gaseous Zr(NH2)3(NMe2), name: triamido(dimethylamido)zirconium by r2SCAN-D4//ωB97X-D3(BJ) (remark: not checked against measurements) -> vertical ionization energy 7.58 eV, adiabatic ionization energy 6.83 eV